When a (112) slab of ZrNiZn4 intermetallic (space group Cmcm) (spin-restricted) is calculated with r²SCAN, the surface energy per unit area is 1.46 J/m².
When lithium calcium phosphide (LiCaP) (space group P-6m2) is calculated with r²SCAN, the density ρ is 2.17 g/cc, the signed distance to the hull of all other phases (positive above) is 159 meV atom⁻¹ and the crystal binding energy relative to isolated atoms is 3.39 eV per atom.
When strontium hafnium sulfide (Sr2HfS4) (space group Pbam) is calculated with HSE, the theoretical minimum direct band gap is 2.39 eV.
We ran r2SCAN+U on Li3Cu(CO3)(PO4) (space group P21/m) and found that its V/N is 9.9 Å3/atom.